First-principles data

Crystal, Symmetry, Case, Method, Calculated gap between filled and empty levels [eV]
kawazulite (Bi2Te2Se), -, "I_Se, 1 out of 7", rVV10, 0.000
NaHgPbSb, F-43m, -, HSE06 hybrid DFT, 0.070